Crystal  Symmetry  Method  Remark  Result  measured
Hf5Si3  P6_3/mcm, hexagonal  PBE  doubtful: it includes the strain energy of another functional's geometry  E_f -0.75 eV atom⁻¹  formation enthalpy = -559 kJ/mol (298 K)
Nb2W2SSe7  P3m1, trigonal  PBE  -  density of states N(E) averaged over approximately E_F ± 0.4 eV 0.385 states/eV per atom  -